Computed values

PBEsol run on MgSc2HfN4 (space group P2/m), neutral Sc vacancy (site 2 of 2), 32-atom cell finished: density of states within about 0.4 eV of the Fermi level = 0.363 states/eV per atom
HSE06 run on Ir2Ta2La (space group #139) finished: density of states within about 0.4 eV of the Fermi level = 0.507 states/eV per atom, shear modulus (Hill average) = 61.59 GPa, Young's modulus (Hill average) = 164.2 GPa, elastic constant C11 = 276.1 GPa, elastic constant C12 = 130.7 GPa, elastic constant C13 = 117.8 GPa
PBEsol run on Ta2FeIr2NiZn2 (space group P-4m2), neutral Ni vacancy, 32-atom cell finished: density of states within about 0.4 eV of the Fermi level = 0.553 states/eV per atom
optB88-vdW run on Ba3Ta4O12 (space group Im-3m), Sb substituting for Ta, 1 in 8 finished: density of states within about 0.4 eV of the Fermi level = 0.096 states/eV per atom